Calculated properties

Mg$_{2}$BaSi$_{2}$O$_{7}$ (space group Cmcm) by r²SCAN → formation enthalpy -3.1 eV per atom
TaTiNdO$_{6}$ (space group Pna2$_{1}$) by r²SCAN → formation enthalpy -3.5 eV per atom
Sb$_{5}$Te$_{4}$ (space group P$\bar{3}$m1) by r2SCAN+D4 → formation enthalpy 0.0 eV per atom
ScBiS$_{3}$ (space group Pnma) by r²SCAN → formation enthalpy -1.3 eV per atom
Hg2NbSbO6 (space group C2) by HSE06 → formation enthalpy -1.5 eV per atom
V$_{6}$SiAs (space group Pm$\bar{3}$) by r²SCAN → formation enthalpy -0.5 eV per atom
Pb3LaTiNb3O14 (space group P1) by r²SCAN → formation enthalpy -2.6 eV per atom
Ni$_{2}$Co$_{2}$Ca (space group I4/mmm) by r²SCAN → formation enthalpy 0.2 eV per atom
Cu$_{2}$PdCo (space group P$\bar{6}$m2) by r²SCAN → formation enthalpy 0.1 eV per atom
PtIrHfScSb$_{2}$ (space group R3m) by r²SCAN → formation enthalpy -1.2 eV per atom
HgZnSe2 (space group Pna21) by r²SCAN → formation enthalpy -0.5 eV per atom
sodium metavanadate (NaVO$_{3}$) (space group Cc) by r²SCAN → formation enthalpy -2.5 eV per atom [measured: NaVO3 (C2/c): formation enthalpy = -1145.8 kJ/mol (298 K)]
Ir$_{5}$Ag$_{3}$S$_{9}$ (space group C2/m) by HSE06 → formation enthalpy -0.4 eV per atom
Tm$_{4}$As$_{3}$S$_{3}$ (space group P4mm) by r²SCAN → formation enthalpy -1.9 eV per atom
bismuth dioxide (BiO$_{2}$) (space group P6$_{3}$/mmc) by r²SCAN → formation enthalpy -0.7 eV per atom
Nb$_{2}$LaBaO$_{3}$N$_{3}$ (space group R3) by HSE06 → formation enthalpy -2.1 eV per atom
gallium selenide (GaSe) (space group Fd$\bar{3}$m) by HSE06 → formation enthalpy -0.6 eV per atom [measured: GaSe (phase not stated): formation enthalpy = -146.4 kJ/mol, or -0.7587 eV/atom (298 K)]
In$_{3}$O$_{4}$ (space group Fd$\bar{3}$m) by r²SCAN → formation enthalpy -1.7 eV per atom
ordered Ta$_{0.5}$Nb$_{0.5}$Po$_{2}$Te (space group Amm2) by r2SCAN+rVV10 → formation enthalpy -0.2 eV per atom
Zn$_{2}$Cu$_{9}$Si$_{2}$ (space group I$\bar{4}$3m) by r²SCAN → formation enthalpy 0.0 eV per atom
bismuth vanadate (BiVO$_{4}$) (space group R3m) by r²SCAN → formation enthalpy -2.0 eV per atom
TiBe2 (space group P6/mmm), no spin by r²SCAN → formation enthalpy -0.2 eV per atom
Zr5Al2SiN (space group C2/m) by PBEsol → formation enthalpy -0.9 eV per atom
CsAg2TaTe4 (space group Pna21) by r²SCAN → formation enthalpy -0.6 eV per atom
Al$_{5}$Mn$_{3}$ReSi$_{3}$ (space group P4mm) by r²SCAN → formation enthalpy -0.3 eV per atom
Bi$_{3}$Sr (space group Pm$\bar{3}$m) by r2SCAN+rVV10 → formation enthalpy -0.5 eV per atom
TaHfSi (space group P4/nmm) by r²SCAN → formation enthalpy -0.7 eV per atom
Ga$_{2}$PtO$_{5}$ (space group C2/c) by HSE06 → formation enthalpy -1.4 eV per atom
Fe$_{5}$O$_{6}$ (space group Cmc2$_{1}$) by r2SCAN+U → formation enthalpy -1.5 eV per atom
CuBSeS (space group Cc) by r²SCAN → formation enthalpy -0.3 eV per atom
yttrium orthoferrite (YFeO$_{3}$) (space group R3c) by r2SCAN+U → formation enthalpy -2.8 eV per atom
Be$_{3}$ZnTe$_{4}$ (space group P$\bar{4}$3m) by r²SCAN → formation enthalpy -0.5 eV per atom